1. gaseous diethyl sulfide (Et2S), C atom (bonded to 3 H and C; one of 2 alike), molecule in isolation: PBEsol ΔSCF on r2SCAN+rVV10 geometries C 1s XPS binding energy on the vacuum scale with single-line experimental calibration 290.70 eV, XPS chemical shift of C 1s vs. C bonded to 4 H in CH₄(g) -0.14 eV
2. pair of neutral S and Ni atoms in vacuum, lowest-energy state found, with respect to the isolated atoms: scalar-relativistic ωB97M-V (remark: not checked against measurements) two-body interaction energy at 1.1 Å separation 32.85 eV, two-body interaction energy at 1.2 Å separation 19.37 eV, two-body interaction energy at 1.3 Å separation 10.65 eV, two-body interaction energy at 1.4 Å separation 4.954 eV, two-body interaction energy at 1.5 Å separation 1.297 eV, two-body interaction energy at 1.6 Å separation -0.968 eV
3. Al(C₂H₅)₂Cl surface species on an Al₃Ti(110) slab with aluminum termination: rev-vdW-DF2 (remark: some starts fell apart, so it may be short-lived) ZPE change on adsorption -0.01 eV, net QTAIM charge on the adsorbate -0.66 e, ΔWF on adsorption, 1.4 nm² per adsorbate 0.18 eV, largest harmonic frequency of the adsorbed species 3007 cm⁻¹
4. SiBr3CH3 adsorbed on Si-terminated hexagonal MoSi2(10-11): optB88-vdW//rev-vdW-DF2 (remark: the same calculation in rev-vdW-DF2 missed its lab check) chemisorption or physisorption energy (negative if bound) -0.67 eV, E_form using CH₄, SiH₄, HBr and H₂ gases as references -2.99 eV
5. TaH2Cp adsorbed on N-terminated ε-TaN(10-11): rev-vdW-DF2 minimum bond length from adsorbed-species tantalum to surface nitrogen 2.12 angstrom, shortest Ta-Ta bond length at the adsorbate/surface interface 2.89 angstrom, minimum bond length from adsorbed-species hydrogen to surface tantalum 1.90 angstrom, r_max(Ta–C), adsorbate-internal bonds 2.43 angstrom, longest carbon-carbon bond length in the adsorbate 1.43 angstrom, r_max(Ta–H), adsorbate-internal bonds 1.89 angstrom
6. gaseous WO2(NH2)2: PBE0-D3(BJ) permanent electric dipole moment 4.36 D, ε_HOMO -7.86 eV, computed H-L gap 6.67 eV, zero-point vibrational energy 150.2 kJ mol⁻¹, standard-state entropy at 298 K 348 J/(mol K), wavenumber of the strongest IR-active mode in the harmonic approximation 405 cm⁻¹
7. gas-phase dissociative ionization e⁻ + InMe(NiPr2) → InMe⁺ + NiPr2 + 2 e⁻: r2SCAN-D4//ωB97X-D3(BJ) (remark: not checked against measurements) E_th (thermochemical, 0 K) 8.29 eV
8. Si-O bond-breaking reaction between the SiON model cluster Si(NH₂)(OH)₂-OSiH₃ and water in aqueous solution, associative reaction in pure water with 3 more waters included explicitly: ωB97M-V/SMD//B3LYP-D4 (remark: this method missed its lab check; probably overstates the barrier, as another protonated group would leave first) Gibbs free energy barrier at 25 °C (largest rise from the reactants or any preceding minimum) 70.5 kJ mol⁻¹, decadic logarithm of the Eyring–Polanyi rate per bond in s⁻¹ at 25 °C in neat water 0.4
9. Pd (palladium) (space group Fm3̄m), shear displacement of 1/6[112̄] across the (111) slip plane: PBEsol on r2SCAN geometries (remark: not checked against measurements) unstable SFE with out-of-plane relaxation only 254 mJ/m², GSFE at full slip (normal relaxation only) 165 mJ/m²
10. non-crystalline InGaZnO₄, H atom (neighbours Zn at 1.58 Å (which has 4 O), Zn at 1.90 Å (4 O); nearest O at 2.32 and 2.70 Å) at an O vacancy holding one H (charge -1; as H on metal; the missing O was bonded to 1 In and 3 Zn; nearest metals In at 1.4 Å, Zn at 2.2 Å, Zn at 2.4 Å, Zn at 3.0 Å and In at 3.2 Å): HSE06 on r2SCAN geometries (remark: such values missed their lab check, which had only other elements; a learned potential made the glass; metals trap two of the electrons, and in HSE06 such forms are almost never as stable as charge +1; includes a lasting rearrangement of the glass) ²H C_Q 0.078 MHz, asymmetry parameter η of the electric field gradient tensor 0.14
11. zinc- and tin-codoped wurtzite GaN, with 8.33% and 8.33% of cation sites occupied, respectively, zero stress, one Ga₄₀Zn₄Sn₄N₄₈ special quasirandom structure (SQS): r²SCAN (remark: not checked against measurements) a lattice parameter 3.218 angstrom, c-axis lattice parameter 5.231 angstrom
12. dissociation of gaseous CuCl(N₂) into CuCl and N₂: ωB97M-V//ωB97X-D3(BJ) (remark: not checked against measurements) dissociation energy at 0 K 0.95 eV
13. monoclinic ZrO₂(1̄11) hydroxylated to 4.5 bridged OH groups/nm², surface O atom (bonded to 3 Zr, and to Hf of the adsorbate; 0.9 Å below the adsorbate-free surface's top heavy atom) beside the adsorbed product of the step O-H* + Hf(NEtMe)4 → O-Hf(NEtMe)3* + HNEtMe, coverage = 0.75/nm2: r2SCAN ΔSCF on r2SCAN+rVV10 geometries (remark: its lab check passed, but had no case like this; the product may have lower forms) O 1s binding energy (referenced to the vacuum level of the adsorbate-free surface, calibrated to one measured line) 534.58 eV, XPS chemical shift of O 1s from the substrate component -0.08 eV, initial-state component of the O 1s binding energy shift with respect to the substrate line -0.04 eV, ΔBE_final(O 1s) vs. substrate peak -0.04 eV
14. gas-phase reaction Ti(OEt)4 + HF → TiF(OEt)3 + EtOH: ωB97M(2)//PBE0-D3(BJ) (remark: not checked against measurements; the reactants first form a complex; the barrier from the reactants' complex may be much higher) single-step enthalpy barrier at 298 K from separated reactants -30.2 kJ mol⁻¹
15. Σ19 (331)[1-10] symmetric tilt grain boundary in fcc Ag: PBEsol + Landauer transport (remark: the same calculation in r2SCAN missed its lab check) resistance–area product (RA) 0.257 fΩ m², mean electron reflectance 18.6 %, Landauer–Büttiker conductance per unit area 0.7254 ×10¹⁵ S/m²
16. the aqueous reaction HF + V(O)(OH)2(OV(O)(OH)2) → V(O)F(OH)2 + V(O)(OH)3, undissociated molecules at 1 mol/L in pure water, no explicit solvent: LC-ωPBE-D3(BJ)/SMD//B3LYP-D4 (remark: checked against only a few measurements; the continuum hydrates HF too weakly) reaction free energy at 25 °C -24.2 kJ mol⁻¹
17. gaseous HfCl2(NMe2), name: dichloro(dimethylamido)hafnium: ωB97X-D3(BJ) zero-point energy E_ZP 2.292 eV
18. gaseous RhI3, name: rhodium triiodide: binary-encounter-Bethe (BEB) theory on Hartree-Fock orbitals with an ωB97M-V threshold (remark: not checked against measurements; Hartree-Fock's electronic state may differ from DFT's; a ground state's spin is unsure) total ionization cross section at an incident electron energy of 70 eV 19.7 Å², total ionization cross section at an incident electron energy of 100 eV 18.3 Å², total ionization cross section at an incident electron energy of 200 eV 13.8 Å², total ionization cross section at an incident electron energy of 500 eV 7.80 Å², total ionization cross section at an incident electron energy of 1000 eV 4.66 Å²
19. rutile titania, substitutional Ga impurity at the Ti site (GaTi), charge +1, spin 1, about Cs symmetry, nucleus: Ti with 6 O at 1.84 to 2.13 Å, 2.13 Å from the atom with the most spin, mean of 2 alike: HSE ⁴⁷Ti principal hyperfine coupling constant (smallest in magnitude) 1.31 MHz, ⁴⁷Ti principal hyperfine coupling constant (intermediate in magnitude) 1.51 MHz, largest-magnitude principal value of the ⁴⁷Ti hyperfine tensor 1.60 MHz, core-polarization contribution to the ⁴⁷Ti isotropic hyperfine coupling -0.52 MHz
20. vapor-phase ligand metathesis of SiH₂I₂ with SiH₃N(CH₃)₂ giving SiHI₂N(CH₃)₂ and SiH₄: transition-state theory with Eckart tunneling on PW6B95-D3(BJ)//ωB97X-D3(BJ) (remark: not checked against measurements; part of the path wasn't followed, so the barrier may be higher) log₁₀[k_∞(100 °C)/(cm³ molec⁻¹ s⁻¹)] -25.6, log₁₀[k_∞(200 °C)/(cm³ molec⁻¹ s⁻¹)] -23.6, log₁₀[k_∞(300 °C)/(cm³ molec⁻¹ s⁻¹)] -22.3, log₁₀[k_∞(400 °C)/(cm³ molec⁻¹ s⁻¹)] -21.3
21. amorphous oxide with a metal composition of In:Ga:Zn = 1:2:1, O atom (bonded to 1 In, 2 Ga and 1 Zn at 1.96 to 2.17 Å), defect-free quenched configuration #1: r2SCAN with semicore states (remark: such values missed their lab check; a learned potential made the glass) electric quadrupole coupling constant C_Q of the O-17 nucleus 1.74 MHz
22. SiMe3F adsorbed on hydroxylated α-Al2O3(0001), with 15.3 bridging OH per nm², molecular adsorption, coverage 0.73 nm⁻²: r2SCAN+rVV10 net atoms-in-molecules (Bader) charge on the adsorbate -0.01 e, vacuum-level change caused by the adsorbate -0.13 eV
23. monoclinic HfO₂(001) hydroxylated to 7.6 bridged OH groups/nm², Cl atom (bonded to Hf of the surface; accepting an H bond from O) of reacted SiMe3Cl (split into C3H9Si (on O) and Cl (on Hf)), coverage = 0.95/nm2: HSE06 ΔSCF on r2SCAN+rVV10 geometries (remark: its lab check passed, but had no case like this; other products may be lower) Cl 2p3/2 binding energy (referenced to the vacuum level of the adsorbate-free surface, calibrated to one measured line) 202.81 eV
24. clean (110) surface of tantalum, reaction aniline → C6H6N* + H* (by C-H scission), cell footprint 1.23 nm²: r2SCAN+rVV10 partial charge of the reacting Ta atom at the transition state from Bader analysis 0.49 e, partial charge of the reacting C atom at the transition state from Bader analysis -0.53 e, partial charge of the reacting H atom at the transition state from Bader analysis -0.21 e